First-principles data

| crystal | space group | case | functional | result | measured |
|---|---|---|---|---|---|
| monoclinic Mn7Co5O16 | C2, No. 5 | - | PBE+U | unit-cell parameter a 8.715 angstrom; cell parameter along the b axis 8.203 angstrom; cell length c 8.374 angstrom; conventional unit cell angle β 90.00 ° | - |
| NaSbTe2 | P3m1 | - | GGA-PBEsol | unit-cell parameter a 5.200 angstrom; cell length c 6.510 angstrom; calculated density 4.356 g cm⁻³; average nearest-neighbor distance 2.881 angstrom; shortest distance between sodium and a neighbouring atom 3.003 angstrom | NaSbTe2 (cubic, Fm-3m): density 5.24 g/cm³ (calculated from lattice parameters; quenched, metastable) |
| monoclinic Y2HfSiO7 | Cm, No. 8 | -0.5% uniaxial strain along [001] | DFT-LDA | unit-cell parameter a 6.746 angstrom; cell parameter along the b axis 9.090 angstrom; cell length c 5.097 angstrom; calculated density 5.366 g cm⁻³; average nearest-neighbor distance 1.839 angstrom; shortest bond length from Si to its first coordination sphere 1.629 angstrom | - |
| orthorhombic Zr9Mn4P | Cmcm, No. 63 | - | GGA-PBE | unit-cell parameter a 8.445 angstrom; cell parameter along the b axis 14.58 angstrom; cell length c 8.521 angstrom | - |
| orthorhombic Ba2ZrTiO6 | Pmm2, No. 25 | - | GGA-PBEsol | unit-cell parameter a 4.102 angstrom; cell parameter along the b axis 8.110 angstrom; cell length c 4.162 angstrom; calculated density 6.114 g cm⁻³; average nearest-neighbor distance 2.139 angstrom; shortest bond length from O to its first coordination sphere 1.823 angstrom | - |
| cubic AuMnSi | F-43m, No. 216 | - | GGA-PBE | unit-cell parameter a 5.998 angstrom; calculated density 8.618 g cm⁻³; average nearest-neighbor distance 2.597 angstrom | - |
| trigonal InGa3TeSe3 | P3m1, No. 156 | - | PBE+D3(BJ) | unit-cell parameter a 3.915 angstrom; cell length c 16.33 angstrom; calculated density 5.276 g cm⁻³; average nearest-neighbor distance 2.555 angstrom; shortest bond length from Se to its first coordination sphere 2.517 angstrom; longest Se–X distance (X = first-shell neighbor) 2.635 angstrom | - |
| orthorhombic SnWO5 | Pmn21, No. 31 | - | GGA-PBE | unit-cell parameter a 3.817 angstrom; cell parameter along the b axis 3.893 angstrom; cell length c 13.66 angstrom; calculated density 6.259 g cm⁻³; average nearest-neighbor distance 1.900 angstrom | - |
| trigonal GeSiCSn | P3m1, No. 156 | - | GGA-PBE | unit-cell parameter a 3.107 angstrom; cell length c 16.78 angstrom; calculated density 5.480 g cm⁻³; average nearest-neighbor distance 2.281 angstrom | - |
| rhombohedral Al4HfZrC5 | R3m, No. 160 | -2.4% biaxial strain in the (0001) plane | GGA-PBEsol | unit-cell parameter a 3.241 angstrom; cell length c 41.20 angstrom; calculated density 5.816 g cm⁻³; average nearest-neighbor distance 2.051 angstrom; shortest bond length from Zr to its first coordination sphere 2.320 angstrom; longest Zr–X distance (X = first-shell neighbor) 2.340 angstrom | - |
| hexagonal In2GaAlO6 | P-6m2, No. 187 | +2% biaxial strain in the (0001) plane | GGA-PBE | unit-cell parameter a 3.393 angstrom; cell length c 11.89 angstrom; calculated density 5.914 g cm⁻³; average nearest-neighbor distance 1.989 angstrom; shortest bond length from Ga to its first coordination sphere 1.959 angstrom; longest Ga–X distance (X = first-shell neighbor) 1.979 angstrom | - |
| LiF | Fm-3m | at 10 GPa | r2SCAN meta-GGA | unit-cell parameter a 3.848 angstrom; calculated density 3.025 g cm⁻³; average nearest-neighbor distance 1.924 angstrom; shortest bond length from Li to its first coordination sphere 1.924 angstrom; longest Li–X distance (X = first-shell neighbor) 1.924 angstrom; volumetric strain -9.569 % | LiF (Fm-3m) at ambient pressure: a = 4.017 Å; LiF (NaCl type, Fm-3m) at ambient pressure: density 2.64 g/cm³ |
| cubic KLaHfTiO6 | F-43m, No. 216 | at 8 GPa | r2SCAN meta-GGA | unit-cell parameter a 7.895 angstrom; calculated density 6.754 g cm⁻³; average nearest-neighbor distance 2.108 angstrom; shortest bond length from K to its first coordination sphere 2.792 angstrom; longest K–X distance (X = first-shell neighbor) 2.792 angstrom; volumetric strain -3.785 % | - |
| rhombohedral InBP2 | R3m, No. 160 | +2% biaxial strain in the (0001) plane | GGA-PBE | unit-cell parameter a 3.757 angstrom; cell length c 18.75 angstrom; calculated density 4.077 g cm⁻³; average nearest-neighbor distance 2.149 angstrom; shortest bond length from In to its first coordination sphere 2.462 angstrom; longest In–X distance (X = first-shell neighbor) 2.543 angstrom | - |
| tetragonal LaNbO4 | I41/a, No. 88 | - | GGA-PBE | unit-cell parameter a 5.429 angstrom; cell length c 11.72 angstrom; calculated density 5.686 g cm⁻³; average nearest-neighbor distance 1.982 angstrom; shortest bond length from Nb to its first coordination sphere 1.875 angstrom; longest Nb–X distance (X = first-shell neighbor) 1.875 angstrom | LaNbO4 (monoclinic, C2/c): density 5.906 g/cm³ (powder, X-ray density, XRD unit cell) |
| orthorhombic CoNiF4 | Cmmm, No. 65 | - | GGA-PBE | unit-cell parameter a 6.677 angstrom; cell parameter along the b axis 6.684 angstrom; cell length c 3.147 angstrom; calculated density 4.578 g cm⁻³; average nearest-neighbor distance 2.025 angstrom | - |
| orthorhombic TaNbMo2Al12 | Pmmm, No. 47 | -3% biaxial strain in the (001) plane | r2SCAN meta-GGA | unit-cell parameter a 3.677 angstrom; cell parameter along the b axis 7.430 angstrom; cell length c 8.527 angstrom; calculated density 5.627 g cm⁻³; average nearest-neighbor distance 2.607 angstrom; shortest bond length from Mo to its first coordination sphere 2.578 angstrom | - |
| rhombohedral NaTiNI | R3m, No. 160 | - | GGA-PBEsol | unit-cell parameter a 3.415 angstrom; cell length c 21.14 angstrom; calculated density 4.939 g cm⁻³; average nearest-neighbor distance 2.424 angstrom | - |
| orthorhombic PtPdSi2 | Pmn21, No. 31 | -4.5% uniaxial strain along [100] | r2SCAN meta-GGA | unit-cell parameter a 3.403 angstrom; cell parameter along the b axis 5.676 angstrom; cell length c 6.121 angstrom; calculated density 10.04 g cm⁻³; average nearest-neighbor distance 2.435 angstrom; shortest bond length from Pd to its first coordination sphere 2.431 angstrom | - |
| TiSnSe4 | - | freestanding sheet | GGA-PBEsol | unit-cell parameter a 3.578 angstrom; cell parameter along the b axis 6.519 angstrom; average nearest-neighbor distance 2.582 angstrom; vertical distance between the top and bottom atoms 3.151 angstrom; shortest bond length from Sn to its first coordination sphere 2.688 angstrom; longest Sn–X distance (X = first-shell neighbor) 2.733 angstrom | - |
| monoclinic WMoTe4 | P21/m, No. 11 | -0.8% biaxial strain in the (001) plane | PBE+D3(BJ) | unit-cell parameter a 6.250 angstrom; cell parameter along the b axis 3.454 angstrom; cell length c 13.57 angstrom; calculated density 8.979 g cm⁻³; average nearest-neighbor distance 2.735 angstrom; shortest bond length from Mo to its first coordination sphere 2.700 angstrom | - |
| ZrMo2N3 | P6322 | - | DFT-LDA | unit-cell parameter a 5.013 angstrom; cell length c 5.705 angstrom; calculated density 8.697 g cm⁻³; average nearest-neighbor distance 2.182 angstrom; shortest bond length from Mo to its first coordination sphere 2.167 angstrom; longest Mo–X distance (X = first-shell neighbor) 2.212 angstrom | - |
| orthorhombic NbMoSn2S8 | Pmm2, No. 25 | +0.75% biaxial strain in the (010) plane | PBE+D3(BJ) | unit-cell parameter a 3.440 angstrom; cell parameter along the b axis 11.56 angstrom; cell length c 6.218 angstrom; calculated density 4.585 g cm⁻³; average nearest-neighbor distance 2.475 angstrom; shortest bond length from Nb to its first coordination sphere 2.472 angstrom | - |
| hexagonal Ti2BSn | P63/mmc, No. 194 | - | GGA-PBEsol | unit-cell parameter a 3.222 angstrom; cell length c 13.85 angstrom; calculated density 6.009 g cm⁻³; average nearest-neighbor distance 2.384 angstrom | - |